Calculated properties

Within HSE06+D3(BJ), Hf4ZrSSe9 in Cm (remark: doubtful: it includes the strain energy of another functional's geometry) is found to have an energy of mixing from Hf5SSe9 and Zr5SSe9 in the Cm structure of 1.340 meV/atom.